Computed values

## SrCaSi4O10 (P1)
WC results
remark: doubtful: it includes the strain energy of another functional's geometry
ΔEf: -2.97 eV/atom

## ZrGeSiN4 (Imma), -0.5% biaxial strain in the (001) plane
MACE-MPA-0 (machine-learned potential) results
E_strained − E_unstrained: 0.548 meV/atom
mean in-plane normal stress in the tension-positive convention: -1.570 GPa

## Ti3PbO (Pm-3m), lattice fixed to that of Ti3SnO
optB88-vdW results
calculated band gap Eg: 0.00 eV

## NaInHfF6 (P312)
GLLB-SC results
remark: doubtful
hole effective mass (harmonic mean over directions): 2.184 m0

## ZrSn3SSe7 (P3m1)
r2SCAN+D3(BJ)-ATM+SOC results
electron effective mass m*: 0.52 m0

## L12 TiPd3 (Pm-3m)
HSE06 hybrid DFT results
K0: 199 GPa

## La2Co4GeSb3 (P-4m2)
DFT (PBEsol) results
single-crystal elastic constant C13: 96.13 GPa
single-crystal elastic constant C33: 185.1 GPa
single-crystal elastic constant C44: 52.21 GPa
max. atomic spin moment ms: 0.745 μ_B
Poisson's ratio (Voigt–Reuss–Hill average): 0.318
aggregate compressional wave velocity VP: 4.722 km/s

## Fe3Co4Ni5 (Pmm2)
EAM (force field) results
cell volume per atom: 11.2 Å^3/atom

## Cd4ZnSTe4 (R3m)
DFT-LDA results
remark: doubtful: the gap is so narrow that the bands may be inverted
hole effective mass (harmonic mean over directions): 0.126 m0

## C3H12InN (R3m)
DFT-LDA results
electron effective mass m*: 1.59 m0

## Sr4ZnCdSn4O2S12 (P-4), lattice fixed to that of Sr4ZnCdGe4O2S12
HSE06 hybrid DFT results
K0: 57 GPa

## CoNiSi2 (P21/m)
DFT (PBEsol) results
cell volume per atom: 11.1 Å^3/atom